First-principles data

Within LAK on r2SCAN geometries, a Zn atom (bonded to 4 O; 3.43 Å from the defect) at an O vacancy (charge 0; the missing O was bonded to 1 In, 1 Ga and 1 Zn; nearest metals Zn at 1.4 Å, Ga at 1.7 Å, In at 1.9 Å, Zn at 2.8 Å and Zn at 3.4 Å) in reduced-density amorphous InGaZnO4 (ρ = 5.53 g cm⁻³) (remark: such values missed their lab check; a learned potential made the glass; the sign means little, as η is near 1) is found to have a ⁶⁷Zn C_Q of 21.6 MHz.